- Cd2ZnGaSi2As5S (P1): HSEsol formation energy per atom -0.3 eV atom⁻¹
- Ir2Pt6BeSi3 (Cmmm): r2SCAN formation energy per atom -0.7 eV atom⁻¹
- K2OsF6 (P-3m1): r²SCAN+rVV10 formation energy per atom -2.5 eV atom⁻¹
- AlSiS3 (Cmc21): optB88-vdW formation energy per atom -0.9 eV atom⁻¹
- Na3Li2SrNbNiAs4 (P1): r²SCAN+rVV10 formation energy per atom -0.7 eV atom⁻¹
- Cu2CdSiSe2S2 (C2): r2SCAN formation energy per atom -0.6 eV atom⁻¹
- HgGa2SiAs4 (I-4): r2SCAN formation energy per atom -0.2 eV atom⁻¹
- GeSiSb (R-3m): r²SCAN+D4 formation energy per atom 0.1 eV atom⁻¹
- HgSbF6 (P-1): r²SCAN+rVV10 formation energy per atom -2.1 eV atom⁻¹
- Ge4O7F (Imm2): r2SCAN formation energy per atom -1.7 eV atom⁻¹
- MnFeNi6 (Fm-3m): r2SCAN formation energy per atom -0.2 eV atom⁻¹
- SnONH (Pnma): HSE06+D3 formation energy per atom -0.8 eV atom⁻¹
- MnNiAs (P-62m): r2SCAN formation energy per atom -0.4 eV atom⁻¹
- Lu3Cu6ScIn2O12 (C2/m): r²SCAN+U formation energy per atom -2.2 eV atom⁻¹
- CsBaYWO6 (F-43m): r2SCAN formation energy per atom -2.9 eV atom⁻¹
- Hg3In6P5S4 (I-4m2): PBEsol formation energy per atom -0.2 eV atom⁻¹